crystal, symmetry, case, method, result
CsCuF6, No. 148, +1.5% equibiaxial strain in (10-10), TASK, computed energy band gap 1.17 eV
PbCd2SeTe2, No. 156, pressurized to 0.5 GPa, PET-OMAD-S (machine-learned potential), average volume per atom 34.9 Å3/atom